First-principles data

With EV93, we obtain for a neutral Sb vacancy (7-fold site) in CaCu6Sb4 (space group P3) (33-atom cell) a near-Fermi-level density of states (DOS, window half-width ≈ 0.4 eV) of 0.327 states/eV per atom.
With PET-OMat-S (machine-learned potential), we obtain for WNi2Ru2 (space group C2/m) a V/N of 13.1 Å³/atom.
Calculations on the (111) surface of Mn2Rh6B (space group Fm-3m) (17.9 Å film) with r2SCAN+rVV10 yield a near-Fermi-level density of states (DOS, window half-width ≈ 0.2 eV) of 0.858 states/eV per atom, a spin polarisation near the Fermi level of 23.75 % and a maximum local spin moment of 4.387 Bohr magnetons.
With PBEsol, we obtain for a neutral F interstitial in KNbO3 (space group Amm2) (30-atom cell, from the pure elements) an E_form of 0.64 eV.
With HSE06, we obtain for N substituting for O in RaBiO2I (space group C2/c) (1 in 12) a substitution energy of 5.02 eV.
Calculations on a freestanding sheet of V2CdBr6 (space group C2/m) (2 layers) with HSE12 (remark: not the ground state) yield a VBM depth below vacuum of 6.96 eV.
Calculations on a freestanding sheet of BiSF (space group Pnma) (2 layers) with HSE06+D3(BJ) yield a theoretical E_g (direct) of 2.932 eV.
Calculations on HfTi2GeO8 (space group Cmmm) with r2SCAN yield an optical absorption threshold at 10 per micron of 3.531 eV, a R(589 nm) of 18.12 %, a 589 nm refractive index of 2.482, an optical constant k at λ = 589 nm of 0.000, a 193 nm refractive index of 2.500 and an optical constant k at λ = 193 nm of 1.054.
Calculations on BaY4In5 (space group P4/mmm) with WC (remark: doubtful) yield a near-Fermi-level density of states (DOS, window half-width ≈ 0.2 eV) of 0.579 states/eV per atom.
Calculations on the (010) Cs2AgVS4 surface (space group Fddd) (17.4 Å film) with PBEsol yield a conduction band minimum below the vacuum level of 3.66 eV.
With MACE-MPA-0 (machine-learned potential), we obtain for O_i (q = 0) in Nb4B2SnGe (space group P-6m2) (32-atom cell, from the pure elements) an E_form of -1.12 eV.
With PET-OMat-S (machine-learned potential), we obtain for Sr2RuCoSi2 (space group P-4m2) a V/N of 24.4 Å³/atom.
With HSE12s, we obtain for Ru5PdGa6 (space group Immm) a near-Fermi-level density of states (DOS, window half-width ≈ 0.4 eV) of 0.304 states/eV per atom.
With r2SCAN, we obtain for Au_Ni in Rb2NiAs2 (space group C2/c) (1 in 6) a substitution energy of 0.59 eV.
Calculations on a neutral Ag vacancy in MgLaAgSi2 (space group I-4m2) (25-atom cell) with HSE06 yield a near-Fermi-level density of states (DOS, window half-width ≈ 0.4 eV) of 0.301 states/eV per atom.
Calculations on the (010) PtAg3 surface (space group C2/m) (7.1 Å film) with LDA yield a vacuum work function of 4.70 eV.
With BEEF-vdW, we obtain for the (001) Zr2BN surface (space group Cmcm) (6.4 Å film) (remark: doubtful: it includes the strain energy of another functional's geometry) a surface energy per unit area of 2.54 J m-2.
With r2SCAN, we obtain for the (010) Ti2GaSi3 surface (space group Amm2) (7.1 Å film) a vacuum work function of 4.04 eV.
With HSE06, we obtain for the (100) surface of CoGa2 (space group I4/mmm) (4.0 Å film) a vacuum work function of 4.49 eV.
Calculations on Au8Ag2InGa (space group C2/m) with HSE06 yield a theoretical band gap of 0.00 eV.
Calculations on Nb2Co (space group I4/mcm) with r2SCAN yield a theoretical band gap of 0.00 eV.
With rSCAN, we obtain for CsLaSnF6 (space group P321) (remark: doubtful) a directionally averaged hole effective mass (harmonic mean) of 3.028 m_0.
With r2SCAN, we obtain for the (110) Mg3RhCu2 surface (space group P4/mmm) (11.1 Å film) a vacuum work function of 4.13 eV.
With PBEsol, we obtain for the (100) Tl2ZnF4 surface (space group I4/mmm) (8.2 Å film) a conduction band minimum below the vacuum level of 2.45 eV.
Calculations on the (010) Mg2ZrIr3 surface (space group Cmmm) (13.4 Å film) with r2SCAN+SOC yield a vacuum work function of 4.48 eV.
With BEEF-vdW, we obtain for C2SiGe5 (space group Pm) a near-Fermi-level density of states (DOS, window half-width ≈ 0.4 eV) of 0.065 states/eV per atom and a CSi3–CGe3 mixing energy (Pmmn endmembers as reference) of 5.945 meV/atom.
Calculations on SrGeSe3 (space group C2/m) with PBEsol (remark: doubtful) yield a static ε_r of 13.8.
Calculations on Fe3Ni5 (space group Cmmm) with optB88-vdW yield a net magnetization of 1.37 μ_B/atom.
Calculations on the (11-20) surface of MgCuAs (space group P3m1) (4.1 Å film) with AM05 yield a theoretical E_g (direct) of 0.833 eV.
Calculations on V_O (q = 0) (next to 1 Mg, 2 Sn and 1 Zn) in MgZn3Sn2O8 (space group C2/m) (28-atom cell, from the pure elements) with r2SCAN yield an E_form of 4.83 eV.
With WC, we obtain for W4Mo3C7 (space group P-6m2) (remark: doubtful: it includes the strain energy of another functional's geometry) a formation enthalpy of -0.25 eV/atom.
With HSE06, we obtain for Mg4Te3S (space group Cm) a theoretical band gap of 2.70 eV.